Simulation summary

| Formula | Symmetry | Case | Theory | Remark | Result |
|---|---|---|---|---|---|
| Mg₃Zn₂Sn | No. 123 | neutral Mg on the Sn site (Mg_Sn), 54-atom supercell | DFT-r2SCAN | - | density of states within about 0.4 eV of the Fermi energy 0.330 states/eV per atom |
| ordered LiBaP₀.₅Sb₀.₅ | No. 187 | (112̄0)-oriented surface, thickness t = 7.0 Å | r2SCAN+D4 | - | IP 3.0 eV |
| Ti2Ta2Nb2C3 | C2/m | (001) surface, 14.5 Å film | DFT-PBEsol | - | mean nearest-neighbor separation 2.121 Å; z_max − z_min of the slab's atomic positions 12.17 Å; shortest interatomic distance d_min 2.085 Å |
| Y₅ZrSb₆ | No. 12 | (010)-oriented surface, thickness t = 6.4 Å | HSEsol | doubtful: it includes the strain energy of another functional's geometry | surface energy 1.3 J m⁻² |
| Rh₃Co₅ | No. 10 | - | BEEF-vdW | - | density of states within about 0.4 eV of the Fermi energy 1.342 states/eV per atom; spin polarization P close to the Fermi level -42.20 %; maximum site-projected spin moment 1.884 μ_B |
| Ba₂PtNi | No. 160 | - | MACE-MPA-0 (machine-learned potential) | without LO-TO splitting | highest-frequency Γ mode without LO–TO splitting 119 cm⁻¹ |
| CuSiO3 | Pmma | Nb substituting for Si, 12.5% Nb | CAM-B3LYP | not the ground state | total spin moment m_s of the cell 7 μ_B; maximum site-projected spin moment 0.747 μ_B |
| ordered BeSi₀.₇₅Ge₀.₂₅P₀.₅Sb₀.₅As | No. 1 | - | B1WC | - | calculated VBM–CBM gap 0.8 eV |
| Ag₅Cu₃ | No. 25 | Au incorporated on the Cu sublattice (Au_Cu) (site 2 of 2), 1 of 12 replaced | HISS | - | density of states within about 0.4 eV of the Fermi energy 0.218 states/eV per atom |
| TiHfCN | No. 25 | neutral Ti on the Hf site (Ti_Hf) (next to 2 C and 4 N), 32-atom supercell | DFT-HSE06 | - | density of states within about 0.4 eV of the Fermi energy 0.231 states/eV per atom |
| Mn3Co8Si5 | Pm-3m | - | DFT-r2SCAN | - | density of states within about 0.4 eV of the Fermi energy 0.228 states/eV per atom; spin polarization P close to the Fermi level 88.26 %; maximum site-projected spin moment 3.272 μ_B |
| MgNiO₃ | No. 148 | (0001)-oriented surface, thickness t = 9.0 Å | DFT-HSE06 | - | IP 9.0 eV |
| Ge₂BiSb₃Te₈ | No. 8 | neutral vacancy on the Te sublattice (V_Te) (site 4 of 8), pure-element reservoirs, 42-atom supercell | DFT-r2SCAN | doubtful: it includes the strain energy of another functional's geometry | formation energy E_f 1.5 eV |
| Y₄BiTe₃ | No. 139 | - | DFT-HSE06 | - | density of states within about 0.4 eV of the Fermi energy 0.459 states/eV per atom |
| ordered TiNbSi₁.₂₅Ge₀.₇₅ | No. 6 | neutral vacancy on the Ge sublattice (V_Ge) (site 2 of 3), pure-element reservoirs, 32-atom supercell | PET-OMat-S (machine-learned potential) | - | formation energy E_f 1.9 eV |
| FePt2 | I41/amd | - | DFT-r2SCAN | - | heat of formation -0.3 eV/atom |
| Sc₅Sb₄Se | No. 87 | - | DFT-r2SCAN | - | density of states within about 0.4 eV of the Fermi energy 0.289 states/eV per atom |
| AgGa2Se4 | I-4 | Cd substituting for Ga (site 2 of 2), 1 in 10 | DFT (LDA) | - | density of states within about 0.4 eV of the Fermi energy 0.629 states/eV per atom |
| LaAu₂ZnGa | No. 119 | - | DFT-r2SCAN | - | density of states within about 0.2 eV of the Fermi energy 0.605 states/eV per atom |
| YLuS3 | Cmcm | neutral He interstitial, 30-atom cell, from the pure elements | DFT-HSE06 | doubtful: it includes the strain energy of another functional's geometry | formation energy E_f 1.2 eV |
| Cr₄GeC₂As | No. 187 | - | DFT-PBEsol | - | heat of formation -0.2 eV/atom |
| SrLa₂InN | No. 123 | neutral La on the Sr site (La_Sr), 30-atom supercell | optB88-vdW | - | density of states within about 0.4 eV of the Fermi energy 0.606 states/eV per atom |
| La₃Co₂Ge₄ | No. 12 | As incorporated on the Ge sublattice (As_Ge) (3-fold site), 1 of 12 replaced | DFT-r2SCAN | - | unit-cell parameter a 11.56 Å; lattice constant b 4.188 Å; c-axis lattice parameter 8.277 Å; average distance from the dopant site to its 3 nearest neighbors 2.342 Å; change in average atomic volume -0.240 % |
| Mg₂AlBiO₆ | No. 146 | - | DFT-r2SCAN | - | unit-cell parameter a 5.159 Å; c-axis lattice parameter 13.78 Å |
| Y8Zn2In | C2/m | (110) surface, 14.4 Å film | DFT-r2SCAN | - | work function 2.8 eV |
| MnAu₁₄Ge | No. 38 | neutral vacancy on the Au sublattice (V_Au) (site 5 of 7), 32-atom supercell | DFT-PBEsol | doubtful | total spin moment m_s of the cell 8.203 μ_B |
| Ir₃Co | No. 47 | - | DFT-HSE06 | - | density of states within about 0.4 eV of the Fermi energy 0.565 states/eV per atom; spin polarization P close to the Fermi level 5.49 %; maximum site-projected spin moment 2.256 μ_B |
| Ba₃GeO₅ | No. 215 | Cs incorporated on the Ba sublattice (Cs_Ba), 1 of 12 replaced | DFT-PBEsol | - | energy of substitution 3.6 eV |
| Bi₃NbO₇ | No. 20 | neutral vacancy on the Nb sublattice (V_Nb), 44-atom supercell | DFT-r2SCAN | - | calculated maximum gap around the Fermi energy 1.429 eV; calculated occupied-unoccupied gap 0.000 eV |
| FeGa3 | P42/mnm | Nb substituting for Fe, 1 in 8 | r2SCAN+rVV10 | doubtful | energy of substitution 1.5 eV |
| LaBS₃ | No. 11 | (100)-oriented surface, thickness t = 20.1 Å | DFT (LDA) | - | IP 5.7 eV |
| Ti6CuTe2 | P-62m | - | PET-MAD-S 1.6 (machine-learned potential) | - | mean atomic volume 18 Å^3/atom |